Relaxed structures from a DFT study of the aqueous cleavage of the Ti-N bond of TiF3-NH2 (a cluster model of the oxidised surface of a nitride of Ti) by acid hydrolysis with H3O⁺; 3 further explicit waters, hydrolysis

They can include metastable forms and fragments. Learned potentials proposed many of the starting structures.

The reactants' complex (3 F, 11 H, 1 N, 4 O and 1 Ti atoms, charge +1, singlet), relaxed in B3LYP-D4 in a continuum of water:
20
pbc="F F F"
F 0.269 1.532 -1.49
Ti 0.287 -0.268 -1.517
F -0.979 -0.655 -2.73
F 1.688 -0.504 -2.612
N 0.406 -2.412 -1.067
O 1.213 1.86 1.728
O -1.31 -0.307 -0.135
O 1.452 -0.145 0.167
O -1.517 1.533 1.774
H -0.211 -2.685 -0.296
H 0.12 -2.956 -1.887
H 1.351 -2.725 -0.823
H 1.479 2.695 1.31
H 1.39 0.678 0.783
H 0.232 1.906 1.813
H -2.203 -0.487 -0.471
H -2.1 2.271 1.529
H 1.698 -0.905 0.719
H -1.87 1.197 2.614
H -1.396 0.378 0.591

The products' complex (3 F, 11 H, 1 N, 4 O and 1 Ti atoms, charge +1, singlet), relaxed in B3LYP-D4 in a continuum of water:
20
pbc="F F F"
F 2.635 1.306 1.49
Ti 0.993 1.043 0.761
F 0.906 -0.765 1.048
F 0.522 2.817 0.724
N 0.568 -1.638 -1.975
O -1.945 -1.511 -0.609
O 0.321 1.144 2.951
O 1.425 0.885 -1.005
O -1.119 0.781 0.511
H -0.373 -1.713 -1.536
H 0.49 -1.743 -2.992
H 1.18 -2.374 -1.607
H -2.144 -2.209 0.038
H -2.744 -1.436 -1.156
H 0.555 1.962 3.42
H -0.642 1.056 3.054
H 0.966 -0.702 -1.739
H 1.495 1.639 -1.615
H -1.625 1.518 0.136
H -1.463 -0.06 0.101
